The reaction [C2F3O2]* + Hf(NMe2)4 → NMe2* + [C2F3O2]Hf(NMe2)3 (Hf(NMe2)4 = tetrakis(dimethylamido)hafnium) at a full inhibitor layer of CF3COOH (bound by CF3COOH + OH* → C2O2F3* + H2O; 3.4 per nm²), less one molecule per cell, on amorphous SiO₂ with 4.1 OH/nm² (10 Pa gas pressure, 1.45 nm² cell) was studied in transition-state theory on optB88-vdW//r²SCAN+rVV10 (remark: not checked against measurements; a higher saddle may lie on the way; an unconfirmed saddle; one patch of a glass that a learned potential made; the slab has a lower form; with estimated vibrations), where its Arrhenius activation energy for reaction from the adsorbed state (250 °C) equals 0.23 eV, its log10 k_fwd (k_fwd in s⁻¹, adsorbed reactant) at 250 °C equals 7.6, its log10(k_−1/s⁻¹) for the reverse step at 250 °C equals 6.2 and its decadic logarithm of the reaction probability per incident molecule at 250 °C equals -2.9. Within r2SCAN, an O atom (bonded to 2 Ga and 2 Zn; 3.87 Å from the defect) at an O vacancy (charge 0; the missing O was bonded to 2 Ga and 1 Zn; nearest metals Ga at 1.6 Å, Zn at 1.6 Å, Ga at 1.7 Å, Zn at 3.1 Å and In at 3.3 Å) in a-InGaZnO₄ (remark: such values missed their lab check; a learned potential made the glass) is found to have a ¹⁷O quadrupolar coupling constant C_Q of -1.60 MHz and an asymmetry ηQ of the quadrupole coupling tensor of 0.44.